- Pb2CdSnTe4 (space group R3m), (11-20) surface, 11.2 Å film: vdW-DF-cx (remark: doubtful: it includes the strain energy of another functional's geometry) surface energy 0.5 J/m²
- LaAg8Te6 (space group R-3), (10-11) surface, 12.6 Å film: MACE-MPA-0 (machine-learned potential) surface energy 0.2 J/m²
- ZrNiSi (space group P63mc), (11-20) surface, 6.0 Å film: DFT-LDA (remark: doubtful: it includes the strain energy of another functional's geometry) surface energy 2.5 J/m²
- MgTi2Mo (space group P4/mmm), (110) surface, 6.8 Å film: r2SCAN meta-GGA surface energy 1.9 J/m²
- Pt5NiGe3 (space group Amm2), (010) surface, 5.8 Å film: WC (remark: doubtful: it includes the strain energy of another functional's geometry) surface energy 1.5 J/m²
- HfNb2VC4 (space group I4/mmm), (100) surface, 11.1 Å film: HSE06 hybrid DFT (remark: doubtful: it includes the strain energy of another functional's geometry) surface energy 1.5 J/m²
- D022 TaNi3 (space group I4/mmm), (100) surface, 7.2 Å film: GGA-PBEsol surface energy 3.1 J/m²
- Au3Sn2Bi (space group P21/m), (010) surface, 4.2 Å film: WC (remark: doubtful: it includes the strain energy of another functional's geometry) surface energy 0.7 J/m²
- Ba2Se3 (space group Cmc21), (010) surface, 4.4 Å film: r2SCAN meta-GGA (remark: doubtful: it includes the strain energy of another functional's geometry) surface energy 0.3 J/m²
- Ru2Si (space group C2/m), (001) surface, 16.2 Å film: r2SCAN meta-GGA surface energy 2.6 J/m²
- In3Ga2P4Sb (space group R3m), (11-20) surface, 8.2 Å film: vdW-DF3-opt2 (remark: doubtful: it includes the strain energy of another functional's geometry) surface energy 0.6 J/m²
- ScAlGe (space group Cmcm), (010) surface, 19.6 Å film: HSE06 hybrid DFT (remark: doubtful: it includes the strain energy of another functional's geometry) surface energy 1.3 J/m²
- BeAg2SnS4 (space group I-42m), (100) surface, 7.9 Å film: r2SCAN meta-GGA surface energy 0.8 J/m²
- WCr5 (space group C2/m), (110) surface, 11.0 Å film: HSE12s (remark: doubtful: it includes the strain energy of another functional's geometry) surface energy 4.0 J/m²
- Nb5TiC6 (space group C2/m), (010) surface, 14.1 Å film: BEEF-vdW (remark: doubtful: it includes the strain energy of another functional's geometry) surface energy 3.2 J/m²
- Mn2Co3Al (space group Cmmm), (010) surface, 5.9 Å film: GGA-PBEsol surface energy 3.0 J/m²
- MgPb2S3 (space group P-3m1), (11-20) surface, 12.0 Å film: GGA-PBEsol (remark: doubtful: the cells may differ in a second way, such as a distortion that only some of them made, so their differences needn't come from the stated change) surface energy 0.5 J/m²
- NaPSe3 (space group C2/m), (010) surface, 7.7 Å film: HSE06 hybrid DFT surface energy 0.2 J/m²
- EuC2 (space group I4/mmm), (100) surface, 5.7 Å film: r2SCAN+SOC (remark: doubtful: it includes the strain energy of another functional's geometry) surface energy 1.2 J/m²
- Sc6AgTe2 (space group P-62m), (10-10) surface, 6.7 Å film: r2SCAN+rVV10 surface energy 1.1 J/m²
- HfAsP (space group P4/nmm), (100) surface, 10.7 Å film: r2SCAN+SOC (remark: doubtful: it includes the strain energy of another functional's geometry) surface energy 1.4 J/m²
- Zr2Ru3PdSi3 (space group Amm2), (110) surface, 5.3 Å film: r2SCAN meta-GGA surface energy 2.1 J/m²
- Ru6Pt (space group C2/m), (100) surface, 8.8 Å film: vdW-DF (remark: doubtful: it includes the strain energy of another functional's geometry) surface energy 2.5 J/m²
- Ag3Cu2Al2 (space group R3m), (11-20) surface, 5.6 Å film: PET-MAD-S 1.6 (machine-learned potential) surface energy 1.1 J/m²
- YCuBi2 (space group P4/nmm), (100) surface, 9.0 Å film: GGA-PBEsol surface energy 0.8 J/m²
- VCr2Mn (space group F-43m), (110) surface, 8.0 Å film: GGA-PBEsol (remark: doubtful) surface energy 3.4 J/m²
- Ti4TaMn (space group C2/m), (010) surface, 6.6 Å film: r2SCAN meta-GGA surface energy 2.3 J/m²
- InGaTe3 (space group Cc), (010) surface, 12.8 Å film: PET-OMat-S+D3(BJ) (machine-learned potential) surface energy 0.4 J/m²
- MgBe2N2 (space group P-3m1), (10-11) surface, 9.1 Å film: GGA-PBEsol surface energy 1.2 J/m²
- CaAg2Ga2 (space group P4/nmm), (100) surface, 4.3 Å film: GGA-PBEsol surface energy 0.9 J/m²
- UCu2P2 (space group P-3m1), (11-20) surface, 5.8 Å film: DFT-LDA (remark: doubtful: it includes the strain energy of another functional's geometry) surface energy 1.6 J/m²
- Pt2Pd2Sn (space group C2/m), (001) surface, 13.3 Å film: GGA-PBEsol surface energy 2.1 J/m²